Computed values

Q: What does r2SCAN+rVV10 give for La6AsSe5 (C2/m)?
A: The position of the reflectivity dip is 600 nm and the R at the reflectance dip is 13 %.